Simulation summary

Task: estimate the r2SCAN meta-GGA result for lead(II) zirconate (space group Imma).
Answer: rigidity modulus 76 GPa and Young's modulus E 197 GPa

Task: estimate the r2SCAN+rVV10 result for ordered AgTe<sub>0.5</sub>S<sub>0.5</sub> (space group Cmc2<sub>1</sub>).
Answer: rigidity modulus 9 GPa and Young's modulus E 25 GPa

Task: estimate the r2SCAN meta-GGA result for NiAlSi (space group Ima2).
Answer: rigidity modulus 76 GPa and Young's modulus E 195 GPa

Task: estimate the r2SCAN meta-GGA result for Rb<sub>3</sub>Ca<sub>2</sub>VW<sub>2</sub>O<sub>12</sub> (space group C2/c).
Answer: rigidity modulus 25 GPa and Young's modulus E 61 GPa

Q: What does r2SCAN+rVV10 give for LiGe3N4 (space group Pbca)?
A: The rigidity modulus is 87 GPa and the Young's modulus E is 213 GPa.

Task: estimate the r2SCAN meta-GGA result for LiSiB<sub>3</sub> (space group R-3m).
Answer: rigidity modulus 55 GPa and Young's modulus E 142 GPa

Q: What does r2SCAN meta-GGA give for RhIrSb<sub>2</sub>Se<sub>2</sub> (space group P2<sub>1</sub>)?
A: The rigidity modulus is 82 GPa and the Young's modulus E is 204 GPa.

Q: What does r2SCAN meta-GGA give for La<sub>2</sub>YTa<sub>3</sub>O<sub>12</sub> (space group C2/c)?
A: The rigidity modulus is 63 GPa and the Young's modulus E is 164 GPa.

Task: estimate the r2SCAN meta-GGA result for ScNb<sub>2</sub>CN<sub>2</sub> (space group P-3m1).
Answer: rigidity modulus 182 GPa and Young's modulus E 447 GPa

Task: estimate the r2SCAN meta-GGA result for cubic lanthanum gallium oxide.
Answer: rigidity modulus 116 GPa and Young's modulus E 291 GPa

Task: estimate the r2SCAN meta-GGA result for SrIr<sub>2</sub>O<sub>4</sub> (space group Pnma).
Answer: rigidity modulus 79 GPa and Young's modulus E 209 GPa

Q: What does r2SCAN meta-GGA give for K<sub>4</sub>Na<sub>12</sub>In<sub>4</sub>GeTe<sub>12</sub> (space group I23)?
A: The rigidity modulus is 6 GPa and the Young's modulus E is 15 GPa.